Simulation summary

Task: estimate the LAK on r2SCAN geometries result for a Ga atom (bonded to 4 O at 1.81 to 1.89 Å) (the highest in coupling of 4 such) in amorphous InGaZnO4 of low density (4.75 g/cm³) (defect-free, quenched sample 8) (remark: such values missed their lab check; a learned potential made the glass).
Answer: ⁷¹Ga QCC (C_Q) 19.8 MHz